{"formula": "VGeO4", "sg": "I41md", "xc": "DFT-r2SCAN", "remark": "doubtful: the cell and its end members may not have kept one structure", "GeO2–VO2 mixing energy (P42/mnm endmembers as reference) [meV atom⁻¹]": 2.725}